Simulation summary

| crystal | symmetry | method | volume [Å³/atom] |
|---|---|---|---|
| Be4ThN4 | I422 | r2SCAN | 11 |